First-principles data

MnSc8Al7F48 (space group No. 2)
functional: r2SCAN
calculated density: 2.97 g/cm³
formation energy ΔEcp relative to the most competing phases: 6 meV/atom
E_coh: 5.60 eV/atom